Computed values

compound; case; method; remark; mean reaction energy (from zero up to this coverage) [eV]
Si(111)(2×2) + 7.8 I/nm², adsorbed on the bare adatom–rest-atom surface; reaction HI(g) → I(surface) + 1/2 H2(g), 1.53 nm² cell; HSE06//r2SCAN+rVV10; "r2SCAN+rVV10 missed its lab check on metals; a rebuilt layer, which a real surface needn't reach"; -1.38